Computed values

compound  space group  system  functional  remark  result
Nb3B2  P4/mbm  interstitial Al  r2SCAN  with one B atom pushed out of its site  insertion voltage for a single Al atom -1.45 V; partial atomic volume of a single added Al atom 19.6 Å^3
La2MgRuO6  R-3  Al(i)  r2SCAN  -  insertion voltage for a single Al atom -0.22 V; partial atomic volume of a single added Al atom 25.5 Å^3; change in total magnetization of the cell upon insertion of one Al atom -1 μ_B